Computed values

gallium oxide (100) (C2/m)/AlInP₂ (100) (P4̄m2) [zincblende (110)] interface
functional: r2SCAN+rVV10
interface separation energy: 0.756 J/m2
shortest film–substrate distance: 1.84 Å
interface dipole potential: -0.606 eV

LaCuO₃ (112̄0) (R3̄c)/tungsten diboride (0001) (P6₃/mmc) interface
functional: r2SCAN+rVV10
interface separation energy: 5.80 J/m2
shortest film–substrate distance: 2.08 Å
work function difference (LaCuO₃ minus WB₂): 0.879 eV

titanium dioxide (112) (I4₁/amd)/thallium bromide (110) (Pm3̄m) interface, fit 2
functional: r2SCAN+rVV10
interface separation energy: 0.304 J/m2
shortest film–substrate distance: 2.60 Å
interface dipole potential: 0.709 eV

magnesium oxide (100) (Fm3̄m)/silver aluminate (101̄0) (P6₃/mmc) interface
functional: r2SCAN+rVV10
interface separation energy: 0.776 J/m2
shortest film–substrate distance: 2.19 Å
interface dipole potential: -0.126 eV

tungsten (110) (Im3̄m)/strontium metaantimonate (101̄1) (P3̄1m) interface
functional: r2SCAN+rVV10
remark: this method failed a lab check: work of separation
interface separation energy: 2.63 J/m2

C-terminated tungsten carbide (0001) (tungsten carbide type) with a ruthenium (0001) overlayer
functional: r2SCAN+rVV10
work of interfacial separation per unit area: 6.41 J/m2
W_adh (upper limit 2 × metal surface energy): 6.41 J/m2
contact angle θ: 12.6 deg
interfacial distance: 1.48 Å

strontium orthovanadate (0001) (R3̄m)/RbO (011) (Immm) interface
functional: r2SCAN+rVV10
interface separation energy: 0.681 J/m2
shortest film–substrate distance: 2.40 Å
interface dipole potential: 0.555 eV

potassium iodide (100) (Fm3̄m)/potassium auride oxide (110) (Pm3̄m) interface
functional: r2SCAN+rVV10
interface separation energy: 0.273 J/m2
shortest film–substrate distance: 2.66 Å
interface dipole potential: 1.48 eV

lithium fluoride (100) (Fm3̄m)/lithium cobalt oxide (0001) (R3̄m) interface, fit 2
functional: r2SCAN+rVV10
interface separation energy: 0.714 J/m2
shortest film–substrate distance: 1.80 Å
interface dipole potential: 1.61 eV

Fm-3m CaO(100) on P63/m Ca5P3O12F(11-20)
functional: r2SCAN+rVV10
interface separation energy: 0.682 J/m2
shortest film–substrate distance: 2.22 Å
interface dipole potential: 0.108 eV

indium nitride (112̄0) (P6₃mc)/barium titanate (010) (Amm2) interface
functional: r2SCAN+rVV10
interface separation energy: 1.28 J/m2
shortest film–substrate distance: 2.09 Å
interface dipole potential: 0.599 eV

niobium diantimonide (101̄) (C2/m)/hafnium diselenide (0001) (P3̄m1) interface
functional: r2SCAN+rVV10
remark: this method failed a lab check: work of separation
interface separation energy: 0.279 J/m2

molybdenum diselenide (0001) (P6₃/mmc)/lanthanum oxide (0001) (P3̄m1) interface
functional: r2SCAN+rVV10
interface separation energy: 0.363 J/m2
shortest film–substrate distance: 3.16 Å
interface dipole potential: 0.0504 eV

calcium zirconate (010) (Pnma)/alumina (100) (C2/m) interface
functional: r2SCAN+rVV10
interface separation energy: 2.01 J/m2
shortest film–substrate distance: 1.91 Å
interface dipole potential: -1.06 eV

zinc telluride (110) (F4̄3m)/AlInP₂ (001) (P4̄m2) [zincblende (100)] interface
functional: r2SCAN+rVV10
interface separation energy: 0.591 J/m2
shortest film–substrate distance: 2.29 Å
interface dipole potential: 0.405 eV

cobalt digermanide (110) (Cmce)/copper(I) iodide (110) (F4̄3m) interface
functional: r2SCAN+rVV10
remark: this method failed a lab check: work of separation
interface separation energy: 1.21 J/m2